Computed values

At the rev-vdW-DF2 level, gaseous GaC5ClH12O, the monomer of Ga2(OtBu)2(Me)2Cl2 (from the crystal with space group P21/c, 2 formula units per primitive cell) shows a dipole moment magnitude of 1.41 D.

According to transition-state theory on optB88-vdW//r2SCAN+rVV10, the reaction Hf(NMe2)4 → C8H23HfN4* + H* (by C-H scission, on the surface's metal atoms; Hf(NMe2)4 = tetrakis(dimethylamido)hafnium) at a full inhibitor layer of acetic acid (bound by AcOH → C2H3O2* + ½ H2; 5.6 per nm²) on bare TiN(100) (1.78 nm² cell, gas at 10 Pa) (remark: not checked against measurements; from a constrained structure, not a true saddle; with estimated vibrations) has a lg of the reactive collision probability at the surface at 250 °C of -33.8.

According to r²SCAN, an O atom (bonded to 3 In and 1 Zn; 3.15 Å from the defect) at an O vacancy holding one H (charge +1; as H on metal; the missing O was bonded to 1 In and 3 Zn; nearest metals Zn at 1.8 Å, In at 2.1 Å, Zn at 2.4 Å, Zn at 2.4 Å and In at 3.6 Å) in amorphous multicomponent oxide with In, Ga and Zn cations in a mole ratio of 5:1:6 (remark: such values missed their lab check; a learned potential made the glass) has a nuclear quadrupole coupling constant C_Q of ¹⁷O of 2.51 MHz and an EFG asymmetry parameter η of 0.33.

At the optB88-vdW//rev-vdW-DF2 level, the reaction CH3CHCHC(CH3)O* → CH3CCHC(CH3)O* + H* on Al/Ir-terminated IrAl(110) (remark: not checked against measurements) shows a reaction energy with each species adsorbed separately of -0.05 eV.